Computed values

1. cubic trivanadium silicide, under uniaxial strain of -2% in the [110] direction: DFT (PBEsol) lowest optical-branch frequency at the BZ center (negative for an imaginary mode) 135.5 cm⁻¹
2. LiO2Cl (No. 63), at a pressure of 3 GPa: PET-OMat-S+D3(BJ) (machine-learned potential) lowest optical-branch frequency at the BZ center (negative for an imaginary mode) 61.93 cm⁻¹